rev-vdW-DF2 predicts that CHCCO adsorbed on Cu(111) has a d_min(C–Cu), adsorbate C to surface Cu of 1.99 Å, an intra-adsorbate C–H bond length of 1.10 Å, a largest C-C bond length inside the adsorbate of 1.43 Å and an intra-adsorbate C–O bond length of 1.17 Å.